Computed values

compound	case	method	remark	result
clean (1̄11)-oriented monoclinic HfO₂ surface	O atom (in C3H5O2; bonded to C, and to Hf of the surface; one of 2 alike) of reacted EtCOOH (split into C3H5O2 (on Hf) and H (on O)), areal coverage of 0.76 per square nanometer	PBEsol ΔSCF on r2SCAN+rVV10 geometries	its lab check passed, but had no case like this; other products may be lower	O 1s binding energy (referenced to the vacuum level of the adsorbate-free surface, calibrated to one measured line) 537.22 eV; ΔBE(O 1s) vs. the substrate peak 1.56 eV
hydroxylated monoclinic ZrO2(001), with 7.5 bridging OH per nm²	surface O atom (bonded to 2 Zr, and to Hf of the adsorbate; 0.8 Å below the adsorbate-free surface's top heavy atom; one of 2 alike) beside the adsorbed product of the step O-HfCl3* + H2O → O-HfCl2(OH)* + HCl (earlier: HfCl4 binds at O-H and loses Cl as HCl), coverage 0.93 per nm²	HSE06 ΔSCF on r2SCAN+rVV10 geometries	its lab check passed, but had no case like this; the product may have lower forms	O 1s binding energy (referenced to the vacuum level of the adsorbate-free surface, calibrated to one measured line) 534.91 eV; ΔBE(O 1s) vs. the substrate peak -0.14 eV
hydroxylated hexagonal La2O3(0001), with 10.0 OH per nm²	surface O atom (bonded to H and 2 La, and to Al of the adsorbate; 0.2 Å above the adsorbate-free surface's top heavy atom) beside the adsorbed product of the step O-AlMeCl* + H2O → O-AlCl(OH)* + CH4 (earlier: AlMe2Cl monomer binds at O-H and loses Me as CH4), coverage 0.83 per nm²	HSE06 ΔSCF on r2SCAN+rVV10 geometries	its lab check passed, but had no case like this; one of several forms of this termination; the surface is metastable, as it has a lower form; the product may have lower forms; a little less sure, as it converged slowly	O 1s binding energy (referenced to the vacuum level of the adsorbate-free surface, calibrated to one measured line) 535.71 eV
trimethylsilylated α-cristobalite SiO₂(101) (2.4 OSiMe3/nm², 2.4 OH/nm²)	surface O atom (bonded to H and Si, and to Al of the adsorbate; 3.4 Å below the adsorbate-free surface's top heavy atom) beside intact adsorbed AlHMe2, areal coverage of 0.61 per square nanometer	PBEsol ΔSCF on r2SCAN+rVV10 geometries	its lab check passed, but had no case like this; one of several forms of this termination	O 1s binding energy (referenced to the vacuum level of the adsorbate-free surface, calibrated to one measured line) 538.87 eV; ΔBE(O 1s) vs. the substrate peak 1.64 eV